Calculated properties

1. elpasolite Cs₂KCuF₆, under biaxial strain of -1.6% in the (111) plane: HSE12 lowest optical phonon at the zone centre (negative if imaginary) 63.41 cm⁻¹